DFT results

tetragonal NbTiC2 in #123 by PBE -> electronic DOS in a window of about ±0.4 eV centered on the Fermi energy 0.311 states/eV per atom
tetragonal HfWO4 in #123, neutral antisite Hf on the W sublattice, supercell size: 24 atoms by PBE -> electronic DOS in a window of about ±0.4 eV centered on the Fermi energy 0.501 states/eV per atom
tetragonal V2CoNiSi2 in #115, neutral Co interstitial, supercell size: 24 atoms by LDA (remark: doubtful) -> electronic DOS in a window of about ±0.4 eV centered on the Fermi energy 0.892 states/eV per atom, spin polarization near EF 4.99 %, cell spin magnetic moment 1.675 Bohr magnetons
LaIrSi-type BaPtAs, neutral Pt vacancy defect, supercell size: 24 atoms by PBE -> electronic DOS in a window of about ±0.4 eV centered on the Fermi energy 0.441 states/eV per atom
ZrGa2-type TiAl2, Ta-for-Ti substitution, 1 of 12 replaced by r2SCAN -> electronic DOS in a window of about ±0.4 eV centered on the Fermi energy 0.424 states/eV per atom
tetragonal MoH in #131, F-for-H substitution, 25% F doping by PBEsol -> electronic DOS in a window of about ±0.4 eV centered on the Fermi energy 0.514 states/eV per atom
δ-AuSn, neutral Au vacancy defect, supercell size: 32 atoms by PBEsol (remark: doubtful) -> electronic DOS in a window of about ±0.4 eV centered on the Fermi energy 0.334 states/eV per atom
rhombohedral TiCrC2 in #166 by rev-vdW-DF2 -> electronic DOS in a window of about ±0.4 eV centered on the Fermi energy 0.566 states/eV per atom